Computed values

Within r²SCAN, GeAs3 in Im-3m (remark: doubtful: it includes the strain energy of another functional's geometry) is found to have an enthalpy of mixing ΔH_mix with respect to pure Pm-3m germanium and Pm-3m arsenic of -50.64 meV/atom.